DFT-PBEsol run on Co₂BC₃ [Fmmm] finished: bulk modulus K = 260 GPa
DFT-r2SCAN run on WRh3 [P63/mmc] finished: bulk modulus K = 313 GPa
PET-OMat-S (machine-learned potential) run on AuAgSn₄ [Imma] (remark: doubtful: it relaxed to a cell whose proportions differ from the given one's by over 8%) finished: bulk modulus K = 52 GPa
DFT-PBEsol run on KTl₂TaSe₄ [I4̄2m] finished: bulk modulus K = 21 GPa